Computed values

[DFT-PBE] SrB4S7 in Pmn2_1, orthorhombic, La_Sr, 1/4 substitution: theoretical maximum bandgap in the neighbourhood of the Fermi energy = 2.236 eV, theoretical occupied-unoccupied gap = 0.000 eV